Simulation summary

formula; space group; system; theory; work function Φ [eV]; measured
(112)-oriented CaPtZn surface; Pnma, #62; -; DFT-r2SCAN; 3.48; -
(101)-oriented N₂SbTh₂ surface; I4/mmm, #139; -; r2SCAN+rVV10; 4.06; -
(210)-oriented BaIrP surface; P2₁3, #198; -; DFT-PBE; 3.01; -
LuAu4; I4/m; (121) surface; r2SCAN+rVV10; 4.55; -
PtZn; Pm-3m; (110) surface; DFT-PBE; 4.98; -
(311̄)-oriented Ba₂Pd₂Sn surface; C2/c, #15; -; DFT-r2SCAN; 2.77; -
(103)-oriented Ag₂Ge₂Pr surface; I4/mmm, #139; -; DFT-r2SCAN; 4.00; -
rock-salt VN; Fm-3m; (210) surface; r2SCAN+rVV10; 3.73; VN (Fm-3m): work function 2.75 eV (thermionic emission)
(110)-oriented FeB-type NiY surface; -; treated as non-magnetic; DFT-r2SCAN; 3.24; -
(101)-oriented AuCu I surface; -; -; DFT-PBE; 4.95; -
(103)-oriented Cu₂NaSe₂ surface; I4/mmm, #139; -; DFT-PBE; 4.81; -
(100)-oriented BaGeLiPt surface; P2₁/m, #11; -; DFT-PBE; 2.51; -
ZrCu2Zn; Fm-3m; (211) surface; DFT-r2SCAN; 4.05; -
(100)-oriented Ac₂Ru surface; I4/mcm, #140; -; DFT-PBE; 2.37; -
(0001)-oriented kagome Bi₅CsTi₃ surface; -; -; DFT-PBE; 2.31; -
(100)-oriented A15 AlMo₃ surface; Pm3̄n, #223; -; DFT-PBE; 4.26; -
(110)-oriented B2 TlY surface; -; -; DFT-PBE; 3.64; -
(100)-oriented AsPdRh surface; Pnma, #62; -; r2SCAN+rVV10; 4.78; -
(112)-oriented AuIn surface; Cmcm, #63; -; r2SCAN+rVV10; 4.36; -
(100)-oriented LuRh₂ Laves phase surface; -; -; DFT-PBE; 3.80; -
LaSbS; I4/mmm; (001) surface; r2SCAN+rVV10; 4.43; -
(110)-oriented dicobalt phosphide surface; Fm3̄m, #225; treated as non-magnetic; DFT-PBE; 4.71; -
(111)-oriented Bi₂Th surface; P4/nmm, #129; -; r2SCAN+rVV10; 4.10; -
C15 LaOs2; Fd-3m; (110) surface; DFT-PBE; 3.35; -